Calculated properties

With r2SCAN+rVV10, we obtain for Ba₂O₅Se [P2₁/c, #14] a mean surface energy of the equilibrium shape of 0.47 J/m², a share of the equilibrium shape on its main form of face of 30 %, a flatness of the equilibrium shape of 1.32, an elongation of the equilibrium shape of 1.037, a sphericity of the equilibrium shape of 0.89 and a formation energy of a 5 nm particle of -2.072 eV per atom.

With r2SCAN, we obtain for O3-TiNaO₂ a computed band gap of 0.00 eV.

With r2SCAN+rVV10, we obtain for Sm₂SrS₂F₄ [I4/mmm, #139] a formation energy of -3.70 eV/atom.

Calculations on AuCs₃Ge₄ [Pmmn, #59] with HSE06 yield a computed band gap of 1.34 eV.

Calculations on bismuth triazide [P1̄, #2] with r2SCAN+rVV10 yield a density of 4.14 g/cm³, an energy above competing phases of 567 meV/atom and a cohesive energy of 4.05 eV/atom.

With r2SCAN, we obtain for La7TmNb24O72 [Cm] (no spin) a volume of 13.9 Å³/atom.

Calculations on Mo₂Ti₃Si₃ [Amm2, #38] with r2SCAN yield a volume of 14.7 Å³/atom.

Calculations on Lu₂Ba₃O₆ [I4/mmm, #139] with r2SCAN yield a density of 7.20 g/cm³, an energy above competing phases of 16 meV/atom and a cohesive energy of 6.16 eV/atom.

Calculations on Sn₃Hg₈Ba₃ [Immm, #71] with r2SCAN yield a volume of 29.0 Å³/atom.

Calculations on ThReB4 [Cmmm] with r2SCAN+rVV10 yield a shear modulus of 200 GPa and a Young's modulus of 473 GPa.

With RPBE, we obtain for a (110)-oriented surface of L12 AuCu₃ [Pm3̄m, #221] a work function of 4.41 eV.

Calculations on the (110) surface of Mo5As4 [I4/m] with PET-MAD, on structures that it relaxed and DFT didn't (remark: on (110), with the saddle 0.05 eV below the gas) yield a barrier to splitting gaseous H2 by a learned potential, which relaxed the structures of 0.00 eV.

Calculations on Au₄HgGe₂S₇ [Cc, #9] with r2SCAN yield a formation energy of -0.15 eV/atom.

Measurements on TlInTe2 (I4/mcm) find a band gap of 0.86 eV (indirect). With HSE06, we obtain for tetragonal thallium indium ditelluride [I4/mcm, #140] a computed least direct gap of 1.08 eV and a computed band gap with spin-orbit coupling of 0.84 eV.

With r2SCAN+U, we obtain for CrSr₂O₄ [I4/mmm, #139] a density of 5.31 g/cm³ and an energy above competing phases of -16 meV/atom.

Calculations on orthorhombic perovskite VNdO₃ with HSE06 yield a formation energy of -3.21 eV/atom.

With r2SCAN, we obtain for Ti2PdCu2 [P4/nmm] a bulk modulus of 158 GPa.

With r2SCAN, we obtain for a dilute Yb solute in Hf3Zr2N4 [C2/m] a heat of solution of Yb of -0.22 eV, a heat of solution of Yb at saturation of -0.04 eV and a change of volume by one atom of Yb of 3.4 Å³.

Calculations on CoTmGe [Pnma, #62] with r2SCAN yield a formation energy of -0.68 eV/atom.

With RPBE, we obtain for a (100)-oriented surface of SiH₂ [Cmcm, #63] an adsorption energy of H by RPBE of 1.75 eV.

Calculations on BaZnSiO4 [P63] with r2SCAN+U ΔSCF, scaled to measurement yield an estimated energy of Ce³⁺'s lowest 4f-5d absorption of 3.73 eV.

Calculations on Ga2SnTe [I-42d] (temperature: 300, doping: 20) with a constant relaxation time in r2SCAN with spin-orbit coupling yield a Seebeck coefficient with 10²⁰ electrons per cm³ at 300 K from the bands alone of -86 μV/K and a Seebeck coefficient with 10²⁰ holes per cm³ at 300 K from the bands alone of 81 μV/K.

In the lab, CdSe (F-43m) shows a band gap of 1.7 eV (zincblende, 300 K). Calculations on zinc-blende CdSe [F-43m] with HSE06 yield a computed band gap of 1.49 eV.

With G0W0 with the Wannier-Mott model (from r2SCAN), we obtain for BaSn3O4 [P-62c] (remark: with the binding by the Wannier-Mott model) a computed optical gap by G0W0 and the Bethe-Salpeter equation of 2.96 eV and an energy of the lowest direct exciton by G0W0 and the Bethe-Salpeter equation of 2.96 eV.

Calculations on Zr3TiN4 [R-3m] (compare: mixture) with RPBE against the same mixture relaxed again yield an energy in RPBE above the mixture of its competing phases of 34 meV per atom.

Calculations on a (201)-oriented surface of Ni₂LaGeSb [P4/nmm, #129] (no spin) with r2SCAN yield a work function of 3.49 eV.

Calculations on GaInMgS₄ [P4₁22, #91] with r2SCAN yield a net magnetic moment of 0.00 μB/atom.

Calculations on Ag₂SiSe₃ [Cmc2₁, #36] with r2SCAN+rVV10 yield a density of 5.50 g/cm³, an energy above competing phases of 40 meV/atom and a cohesive energy of 3.50 eV/atom.

Calculations on Na2NiSiO4 [Pc] with r2SCAN+U yield a shear modulus of 17 GPa and a Young's modulus of 47 GPa.

With r2SCAN+rVV10, we obtain for BaRhAs [P213] a volume of 24.6 Å³/atom.

Calculations on a (301)-oriented surface of Th₃Ge₂ [P4/mbm, #127] with r2SCAN yield a work function of 3.21 eV.

With G0W0 with spin-orbit coupling, we obtain for InNaBr₄ [P2₁2₁2₁, #19] a computed band gap of 5.10 eV.